First-principles data

| Crystal | Space group | System | Theory | Remark | Thermopower at 900 K for a doping level of 1e+18 cm⁻³ [μV K⁻¹] | Thermopower at 900 K for a doping level of 1e+19 cm⁻³ [μV K⁻¹] | Thermopower at 900 K for a doping level of 1e+20 cm⁻³ [μV K⁻¹] | Thermopower at 900 K for a doping level of 1e+21 cm⁻³ [μV K⁻¹] |
|---|---|---|---|---|---|---|---|---|
| Ba3Te2Se | Immm | electrons in the conduction band | r2SCAN with spin–orbit coupling | - | -635 | -437 | -244 | -89 |
| MgCaBaSb2 | Cmc21 | positive charge carriers (holes) | r2SCAN with spin–orbit coupling | The undoped crystal's own electrons and holes change the coefficient by 10 μV/K or more up to 10¹⁸ per cm³ at 600 K and up to 10¹⁹ at 900 K, and the second set's often at heavier doping and lower temperature too. Those values hang on the gap, and on giving electrons and holes the same relaxation time. r2SCAN usually makes a gap too narrow. HSE06 gives these bands a gap of 0.64 eV | 56 | 306 | 170 | 66 |